{"formula": "La3ZrSb5", "sg": "P63/mcm", "xc": "DFT-LDA", "electronic density of states near the Fermi level (within about 0.4 eV) [states/eV per atom]": 0.347}
{"formula": "Au5In2Sb2", "sg": "P-3m1", "xc": "r²SCAN+rVV10", "remark": "doubtful: it includes the strain energy of another functional's geometry", "E_f [eV atom⁻¹]": -0.06}
{"formula": "Ba2Cu2HfS5", "sg": "C2/m", "case": "(010) surface, 7.8 Å film", "xc": "r2SCAN meta-GGA", "avg. NN distance r_NN [Å]": 2.450, "separation of the film's two opposite outermost atomic planes [Å]": 6.939, "closest atom–atom distance [Å]": 2.214}
{"formula": "InGa3PAs3", "sg": "P1", "case": "(010) surface, 4.0 Å film", "xc": "HSEsol", "electron affinity χ [eV]": 3.46}
{"formula": "CoPtNi3", "sg": "R3m", "case": "(11-20) surface, 5.1 Å film", "xc": "HSE06 hybrid DFT", "calculated energy band gap [eV]": 0.00}
{"formula": "Mg4HgSeTe4", "sg": "Imm2", "xc": "MS1", "mean atomic volume [Å3/atom]": 32.9}
{"formula": "Pt5SSe5Te4", "sg": "P3m1", "case": "Sb_{Se} (site 4 of 5), 1 in 15", "xc": "HSE06+D3(BJ)", "electronic density of states near the Fermi level (within about 0.4 eV) [states/eV per atom]": 0.259}
{"formula": "LaPtPdIn", "case": "(10-10) surface slab, about 8 Å thick, with Ce for the outermost La", "xc": "GGA-PBEsol", "electronic density of states near the Fermi level (within about 0.2 eV) [states/eV per atom]": 1.625, "spin polarisation near the Fermi level [%]": 62.16, "maximum site-projected spin moment [μ_B]": 0.820}
{"formula": "Rb2AgAuH6", "sg": "I4/mmm", "case": "(100) surface, 11.7 Å film", "xc": "GGA-PBEsol", "electron affinity χ [eV]": 2.32}
{"formula": "LaSc5Zn4", "sg": "P4/mmm", "case": "(110) surface, 4.7 Å film", "xc": "GGA-PBEsol", "electronic density of states near the Fermi level (within about 0.2 eV) [states/eV per atom]": 1.389}
{"formula": "PtAgCu2", "sg": "I4/mmm", "case": "(100) surface, 8.0 Å film", "xc": "EAM (force field)", "γ_surf [J m-2]": 1.67}
{"formula": "Mg4Pt3", "sg": "R-3m", "case": "(0001) surface, 14.1 Å film", "xc": "HSE06 hybrid DFT", "calculated energy band gap [eV]": 0.00}
{"formula": "Nb3Si2", "sg": "P4/mbm", "case": "Ir_{Nb} (6-fold site), 1 in 18", "xc": "GGA-PBEsol", "substitutional energy [eV]": 1.18}
{"formula": "CdZn2SSe2", "sg": "I-4m2", "case": "(100) surface, 10.0 Å film", "xc": "HSE06 hybrid DFT", "avg. NN distance r_NN [Å]": 2.417, "separation of the film's two opposite outermost atomic planes [Å]": 8.617, "closest atom–atom distance [Å]": 2.299}
{"formula": "Zr3Au3Cu2", "sg": "P-62m", "xc": "SevenNet-l3i5 (machine-learned potential)", "remark": "doubtful: it relaxed to a cell whose proportions differ from the given one's by over 8%", "lowest ω_opt(Γ) (< 0 if imaginary) [cm^-1]": 52.88}
{"formula": "TaVMoC2", "sg": "R3m", "case": "(11-20) surface, 7.6 Å film", "xc": "HSE06 hybrid DFT", "workfunction [eV]": 3.82}
{"formula": "Sc6WSb2", "sg": "P-62m", "case": "(10-10) surface, 6.5 Å film", "xc": "GGA-PBEsol", "calculated energy band gap [eV]": 0.00}
{"formula": "La3Te2S", "sg": "P-3m1", "case": "(10-10) surface, 11.2 Å film", "xc": "r2SCAN meta-GGA", "electronic density of states near the Fermi level (within about 0.2 eV) [states/eV per atom]": 0.801}
{"formula": "CoAg3Al3", "sg": "R3m", "case": "(11-20) surface, 4.3 Å film", "xc": "GGA-PBEsol", "γ_surf [J m-2]": 1.27}
{"formula": "Sc2Mn2Fe3CoC2", "sg": "Fmmm", "xc": "HSE06 hybrid DFT", "calculated energy band gap [eV]": 0.00}
{"formula": "WMoCr", "sg": "P3m1", "case": "neutral Cr vacancy (next to 3 Cr, 5 Mo and 6 W), 36-atom cell", "xc": "HLE17", "electronic density of states near the Fermi level (within about 0.4 eV) [states/eV per atom]": 0.748}
{"formula": "Sc3TiFe8", "sg": "R3m", "case": "neutral V_{Sc} (next to 12 Fe, 1 Sc and 3 Ti), 36-atom cell", "xc": "r²SCAN+rVV10", "remark": "doubtful", "electronic density of states near the Fermi level (within about 0.4 eV) [states/eV per atom]": 0.711, "spin polarisation near the Fermi level [%]": -42.09, "net spin magnetization integrated over the cell [μ_B]": 42.44, "maximum site-projected spin moment [μ_B]": 2.555}
{"formula": "Ti2IrRh5", "sg": "I4/mmm", "xc": "PET-MAD-S 1.6 (machine-learned potential)", "E_f [eV atom⁻¹]": -0.70}
{"formula": "orthorhombic BeSiN2", "sg": "Pna21", "case": "Co substituting for Be, 1 in 8", "xc": "GGA-PBEsol", "net spin magnetization integrated over the cell [μ_B]": 3, "maximum site-projected spin moment [μ_B]": 2.149}
{"formula": "Zn3CdSSeTe2", "sg": "Amm2", "xc": "GGA-PBEsol", "E_f [eV atom⁻¹]": -0.50}
{"formula": "Sb4SSe3Te2", "sg": "Cm", "xc": "HSE06+D3", "calculated largest energy gap near the Fermi level [eV]": 0.734, "calculated energy separation between the highest filled and lowest empty states [eV]": 0.734}
{"formula": "TaSn3S2Se6", "sg": "P3m1", "case": "neutral S_{Se} (site 5 of 6), 36-atom cell, from the pure elements", "xc": "optB86b-vdW", "remark": "doubtful: it includes the strain energy of another functional's geometry", "formation enthalpy [eV]": -0.36}
{"formula": "CuAl4", "sg": "R-3m", "case": "(10-11) surface, 4.9 Å film", "xc": "GGA-PBEsol", "workfunction [eV]": 4.30}
{"formula": "TlCr5S8", "sg": "C2/m", "case": "neutral V_{Cr} (site 3 of 3), 28-atom cell", "xc": "PBEsol+DMFT", "remark": "not the ground state", "largest paramagnetic-state d-shell local moment at long times [μ_B]": 3.005, "max. d-shell μ_inst [μ_B]": 3.251}
{"formula": "Li3LaAs2", "case": "(10-10) surface slab, about 11 Å thick, with Cu for the outermost Li", "xc": "MS-PBEl", "ionization potential [eV]": 4.76}
{"formula": "Ru5Pt", "sg": "P-62m", "case": "Au_{Ru} (next to 3 Pt and 9 Ru), 1 in 30", "xc": "r²SCAN+SOC", "remark": "doubtful: it includes the strain energy of another functional's geometry", "substitutional energy [eV]": 1.48}
{"formula": "Nb2Co2Cu", "sg": "P4/mbm", "xc": "HSEsol", "electronic density of states near the Fermi level (within about 0.4 eV) [states/eV per atom]": 0.493}